First-principles data

According to DFT-r2SCAN, the (110) surface of monoclinic CoRh2Se6 in C2/m, #12 (14.3 Å thick layer) has an electron work function of 5.4 eV.

At the optB88-vdW level, the (101) surface of tetragonal MoTaN in P4/nmm, #129 (11.4 Å thick layer) shows an electron work function of 4.4 eV.

According to DFT (LDA), the (110) surface of cubic CuAu in Pm-3m, #221 (4.3 Å thick layer) has an electron work function of 5.4 eV.

According to vdW-DF3-opt2, a thin (11-20)-oriented layer of PtBa2 (around 9 angstroms thick, outermost platinum swapped out for cobalt) has an electron work function of 2.4 eV.

At the r2SCAN-L level, the (10-10) surface of hexagonal Ga3NiIr2Ti3 in P-62m, #189 (18.4 Å thick layer) shows an electron work function of 4.3 eV.

At the DFT-PBEsol level, the (10-10) surface of hexagonal IrBaO3 in P6_3mc, #186 (19.8 Å thick layer) shows an electron work function of 2.9 eV.

At the DFT-r2SCAN level, the (11-20) surface of rhombohedral AgNiF2 in R-3m, #166 (4.4 Å thick layer) shows an electron work function of 3.6 eV.

At the HSE12 level, the (10-10) surface of rhombohedral Sn2HfMg in R-3m, #166 (8.6 Å thick layer) shows an electron work function of 3.8 eV.

At the TASK level, the (101) surface of PuIn in P4/mmm (10.5 Å film) shows an electron work function of 3.2 eV.

At the DFT-PBEsol level, the (11-20) surface of hexagonal AlCuTi in P-6m2, #187 (6.3 Å thick layer) shows an electron work function of 4.4 eV.

According to DFT-r2SCAN, the (0001) surface of Ni3Cu2Al in P-3m1 (18.5 Å film) has an electron work function of 5.0 eV.

At the DFT-PBEsol level, the (001) surface of tetragonal Ti2Hf3N5 in I4/mmm, #139 (11.0 Å thick layer) shows an electron work function of 2.3 eV.

At the DFT-PBEsol level, the (0001) surface of trigonal Zn3Au2 in P-3m1, #164 (10.6 Å thick layer) (remark: doubtful) shows an electron work function of 4.4 eV.

According to r2SCAN+SOC, the (001) surface of tetragonal IrSr2N2 in I4/mmm, #139 (12.4 Å thick layer) has an electron work function of 1.5 eV.

According to mBEEF, the (101) surface of tetragonal Al5Cu4Ni in P4/mmm, #123 (5.8 Å thick layer) has an electron work function of 4.4 eV.

According to DFT-HSE06, the (10-11) surface of rhombohedral Sn5Pt2 in R-3m, #166 (3.9 Å thick layer) has an electron work function of 4.3 eV.